[PBEsol+DMFT] CrW2CN2 in I4/mmm: maximum dynamically screened moment of a d shell in the paramagnetic state = 0.632 Bohr magnetons, largest unscreened (instantaneous) d-shell local moment = 2.041 Bohr magnetons, quasiparticle mass enhancement 1/Z = 1.345
[HSE06] SrCu2O4 in I4_1/a: calculated energy gap = 2.25 eV